With transition-state theory on rev-vdW-DF2//r²SCAN+rVV10 (no better than guessing on published processes), we obtain for the initial uptake of HfCl4 after the inhibitor 1,2,4-triazole (100 Pa; a full layer wherever it stays) on bare W(110) versus amorphous Si3N4 with 4.3 NH2 and 4.3 NH per nm² (P_prec = 10 Pa) (remark: this method missed its lab check on sticking probabilities; first steps on ideal surfaces, not a film's selectivity; one patch of a glass that a learned potential made; the limits are for a further step that takes 1 s or no time; the slab has a lower form; this approach missed its lab check on selectivity; uptake on Si3N4 may be too high; uptake on W(110) may be too high) a log10 uptake-rate ratio, W(110) over Si3N4, at 350 °C (lower bound) of -3.1 and an upper limit of log10(R_W(110)/R_Si3N4) for uptake at 350 °C of 0.0.